Computed values

Crystal	Symmetry	System	Method	Result
C2MoY(001) slab	#62	outermost layer C, subsurface Mo	r2SCAN	outward relaxation of surface C atoms relative to the slab center -0.26 Å
MnP-type ruthenium monophosphide(101) slab	-	outermost layer P, subsurface P and Ru	r2SCAN	outward relaxation of surface P atoms relative to the slab center -0.13 Å
Ag6F12V(11-20) slab	#148	outermost layer Ag, subsurface F and AgF	r2SCAN	outward relaxation of surface Ag atoms relative to the slab center -1.25 Å
AlFe4Sc(100) slab	#216	outermost layer half a layer of Sc, subsurface 2 Fe	r2SCAN	outward relaxation of surface Sc atoms relative to the slab center -0.09 Å
cubic yttrium oxyfluoride(110) slab	#216	outermost layer half a layer of YOF, subsurface YOF	r2SCAN	outward relaxation of surface Y atoms relative to the slab center -0.23 Å; outward relaxation of surface O atoms relative to the slab center -0.19 Å; outward relaxation of surface F atoms relative to the slab center 0.12 Å
CaLaTi2O6	Pmn21	(010) surface, ending in 2 O over La	r2SCAN	outward relaxation of surface O atoms relative to the slab center -0.24 Å
cesium iodate (CsIO3)	#160	(11-20) face, outermost layer O, subsurface CsIO	r2SCAN	outward relaxation of surface O atoms relative to the slab center -0.23 Å
CaIrO3-type ferric oxide(001) slab	-	outermost layer half a layer of FeO, subsurface O	r2SCAN+U	outward relaxation of surface Fe atoms relative to the slab center -0.52 Å; outward relaxation of surface O atoms relative to the slab center -0.04 Å
lithium vanadium disulfide (LiVS2)	#164	(10-11) face, outermost layer half a layer of Li, subsurface S	r2SCAN	outward relaxation of surface Li atoms relative to the slab center -0.41 Å
HfNZr2(010) slab	#36	outermost layer Zr, subsurface Hf	r2SCAN	outward relaxation of surface Zr atoms relative to the slab center -0.05 Å
La3N2Sb(001) slab	#59	outermost layer Sb, subsurface 2 La	r2SCAN	outward relaxation of surface Sb atoms relative to the slab center -0.25 Å
Na3GaS3	P21/c	(100) surface, ending in S over Na	r2SCAN	outward relaxation of surface S atoms relative to the slab center -0.04 Å
SrMnF6	R-3m	(01-12) surface, ending in F over 2 F	r2SCAN+U	outward relaxation of surface F atoms relative to the slab center -0.02 Å
In7AlAs8	F-43m	(100) surface, ending in half a plane of In over 4 As	r2SCAN+rVV10	outward relaxation of surface In atoms relative to the slab center -1.21 Å
P2PrRh2(101) slab	#129	outermost layer half a layer of Pr, subsurface RhP	r2SCAN	outward relaxation of surface Pr atoms relative to the slab center -0.21 Å
Ba2NaO6Re(100) slab	#225	outermost layer half a layer of Ba, subsurface O	r2SCAN	outward relaxation of surface Ba atoms relative to the slab center -0.44 Å
NaS2Tm(10-11) slab	#166	outermost layer half a layer of Na, subsurface S	r2SCAN	outward relaxation of surface Na atoms relative to the slab center -0.21 Å
Au2BaGeTe4(001) slab	#23	outermost layer AuTe2, subsurface BaGe	r2SCAN+rVV10	outward relaxation of surface Au atoms relative to the slab center 0.02 Å; outward relaxation of surface Te atoms relative to the slab center 0.09 Å
Cu3O4Sr(100) slab	#123	outermost layer half a layer of SrCu, subsurface 2 O	r2SCAN	outward relaxation of surface Sr atoms relative to the slab center -0.73 Å; outward relaxation of surface Cu atoms relative to the slab center -1.17 Å
2H-silver cobalt oxide(10-11) slab	#194	outermost layer half a layer of Co, subsurface O	r2SCAN+U	outward relaxation of surface Co atoms relative to the slab center -0.33 Å
Hg(OH)F	P212121	(001) surface, ending in Hg over OHF	r2SCAN	outward relaxation of surface Hg atoms relative to the slab center -0.01 Å
Fe5O8(100) slab	#12	outermost layer Fe, subsurface 2 O	r2SCAN	outward relaxation of surface Fe atoms relative to the slab center -0.45 Å
As2Mn2Sr(103) slab	#139	outermost layer Mn, subsurface As	r2SCAN	outward relaxation of surface Mn atoms relative to the slab center -0.10 Å
O8PbRb2Se2(01-12) slab	#166	outermost layer O, subsurface Rb	r2SCAN	outward relaxation of surface O atoms relative to the slab center -0.03 Å
GeNiTa(210) slab	#62	outermost layer Ge, subsurface Ta	r2SCAN	outward relaxation of surface Ge atoms relative to the slab center 0.07 Å
La2Ti2O7	P21	(001) surface, ending in O over O, La, O, O and La	r2SCAN	outward relaxation of surface O atoms relative to the slab center -0.13 Å
fcc lead(111) slab	-	outermost layer Pb, subsurface Pb	r2SCAN	outward relaxation of surface Pb atoms relative to the slab center -0.24 Å
MnSiTa(10-10) slab	#189	outermost layer Ta, subsurface Si	r2SCAN	outward relaxation of surface Ta atoms relative to the slab center -0.19 Å
spinel Sc2Se4Zn(111) slab	-	outermost layer half a layer of Sc, subsurface Zn	r2SCAN	outward relaxation of surface Sc atoms relative to the slab center -0.47 Å
N4O2Ti9(11-23) slab	#165	outermost layer half a layer of O2N4, subsurface 9 Ti	r2SCAN	outward relaxation of surface N atoms relative to the slab center -0.32 Å; outward relaxation of surface O atoms relative to the slab center -0.18 Å
PtSc3Si3(001) slab	#62	outermost layer Si, subsurface Sc	r2SCAN	outward relaxation of surface Si atoms relative to the slab center -0.14 Å
CuAu-I ordered In0.5Ga0.5As(001) slab	#115	outermost layer half a layer of Ga, subsurface As	r2SCAN+rVV10	outward relaxation of surface Ga atoms relative to the slab center -1.19 Å